First-principles data

DFT (PBE) predicts that Mn₂FeF₆ (space group C2/m, No. 12) has a maximum local magnetic moment of 4.14 Bohr magnetons, a magnetisation μ0M of 0.60 T and a magnetic energy difference ΔE = E_other − EFM (lowest-energy other order) of -63 meV per magnetic atom.
r²SCAN+rVV10 predicts that NaCa₂GdTe₄ (space group I4/mmm, No. 139) has a maximum local magnetic moment of 7.03 Bohr magnetons, a magnetisation μ0M of 0.00 T and a magnetic energy difference ΔE = E_other − EFM (lowest-energy other order) of -5 meV per magnetic atom.
r²SCAN+U predicts that Li2CoCrO4 (space group Imma) has a maximum local magnetic moment of 2.40 Bohr magnetons, a magnetisation μ0M of 0.00 T and a magnetic energy difference ΔE = E_other − EFM (lowest-energy other order) of -23 meV per magnetic atom.
r²SCAN+rVV10 gives W₃Mo₂Te₆Cl₆ (space group Cm, No. 8) a maximum local magnetic moment of 1.97 Bohr magnetons, a magnetisation μ0M of 0.00 T and a magnetic energy difference ΔE = E_other − EFM (lowest-energy other order) of -89 meV per magnetic atom.